First-principles data

| compound | symmetry | case | functional | ground-state partial charge on carbon from Bader analysis [e] |
|---|---|---|---|---|
| quartz (silica) | P3_221 | Ga replacing Si paired with C replacing Si (Ga_Si–C_Si), charge -1, atom: C with 4 O at 1.33 to 1.43 Å, part of the defect | r²SCAN | 2.30 |